Task: estimate the DFT (r2SCAN) result for a neutral W monovacancy (V_W) in AlCr4W in F-43m (24-atom supercell).
Answer: electronic DOS in a window of about ±0.4 eV centered on the Fermi energy 0.737 states/eV per atom

Q: What does BEEF-vdW give for Zn8ScMg3 in P3m1?
A: The electronic DOS in a window of about ±0.4 eV centered on the Fermi energy is 0.366 states/eV per atom.

Q: What does DFT-PBEsol give for Au4Ni3La2 in Fmmm?
A: The heat of formation is -0.50 eV per atom.

Q: What does PET-OMAD-S (machine-learned potential) give for PdMoV2 in P4/mmm?
A: The V/N is 14.0 Å³ per atom.

Q: What does AM05 give for Ge on the Ni site (Ge_Ni) (site 1 of 2) in La4Ni3O8 (La-438) in I4/mmm (1 of 6 replaced) (remark: doubtful: it includes the strain energy of another functional's geometry)?
A: The substitution energy is 0.04 eV.

Task: estimate the EV93 result for ordered MgS0.5Te0.5 in R3m.
Answer: theoretical largest energy gap near the Fermi level 2.201 eV and theoretical occupied-unoccupied gap 2.201 eV

Task: estimate the hybrid DFT (HSE06) result for the (100) surface of Ga3CuIr4 in I4/mmm (4.2 Å slab).
Answer: E_vac − EF 4.95 eV

Task: estimate the hybrid DFT (HSE06) result for Si on the Al site (Si_Al) (next to 3 As and 1 Sb) in Al3In4As4Sb3 in Cm (1 of 9 replaced).
Answer: theoretical occupied-unoccupied gap 0.000 eV